Simulation summary

Ni₃Ru₅Ge₂Si₂ (Pm) was studied in DFT (LDA), where its density of states within about 0.4 eV of the Fermi energy equals 0.794 states/eV per atom. Within DFT-PBE, a neutral missing ruthenium atom in TaRu₃ (Pm3̄m) (supercell of 32 atoms) is found to have a density of states within about 0.4 eV of the Fermi energy of 1.073 states/eV per atom. A neutral H interstitial in LiSb (P4/mmm) (32-atom cell) was studied in DFT (LDA) (remark: doubtful), where its density of states within about 0.4 eV of the Fermi energy equals 0.308 states/eV per atom. A lithium-on-copper substitution (next to 9 Cu and 3 Ni) in NiAgCu₂ (P2₁/m) (12.5% Li doping) was studied in DFT (r2SCAN), where its density of states within about 0.4 eV of the Fermi energy equals 0.556 states/eV per atom.